Calculated properties

Formula & Symmetry & Functional & net spin moment [μB per atom] \\
\hline
La$_3$Ag$_3$Au & Imm2, No. 44 & DFT (r2SCAN) & 0.07 \\